Simulation summary

IK2MgSb (Pmmn) by optB86b-vdW (remark: the crystal is unstable) => reaction energy for release of solid iodine 2.80 eV per I atom
NiP3W2 (C2/m) by r2SCAN meta-GGA => magnetization M 0.00 μB per atom
TiNiBe (Cmcm) by r2SCAN meta-GGA (remark: the magnetic order is undecided) => site magnetic moment (max.) 0.37 μB, magnetization 0.15 T, abs((N_↑ − N_↓)/(N_↑ + N_↓)) at E_F 33 %, energetic preference for ferromagnetism over the lowest-lying alternative ordering 3 meV per magnetic atom
B6Cu2S3 (I4122) by r2SCANh => magnetization M 0.00 μB per atom
Ba5Nb2O11 (C2) by r2SCAN meta-GGA => magnetization M 0.00 μB per atom
Ag2CsSe2Tl (P-3m1) by r2SCAN+rVV10 => mass per unit volume 6.93 g/cm³, formation energy with respect to competing phases 19 meV atom⁻¹, cohesive energy per atom 3.04 eV atom⁻¹
CsFS2V2 (P4/mmm) by r2SCAN meta-GGA => spin polarisation of the current along its most favourable direction 0.0 %, largest altermagnetic band splitting 0.00 eV, average altermagnetic spin splitting 0.000 eV, energy of the lowest non-altermagnetic order relative to the lowest altermagnetic order -0.3 meV per magnetic atom
Mg2PtSn (F-43m) by DFT (PBE) => E_form -0.36 eV atom⁻¹
KPS2Sc2 (R-3m) by r2SCAN+rVV10 => calculated E_g^dir 1.59 eV
RbMo2F7 (Fm-3m) by r2SCAN+U => magnetization M 0.00 μB per atom
O3PbRb2 (Cmc21) by HSE06 hybrid DFT => calculated E_g^dir 2.75 eV
LaNaO6Tc2 (Pmc21) by r2SCAN+rVV10 => mass per unit volume 6.32 g/cm³, formation energy with respect to competing phases -36 meV atom⁻¹, cohesive energy per atom 5.92 eV atom⁻¹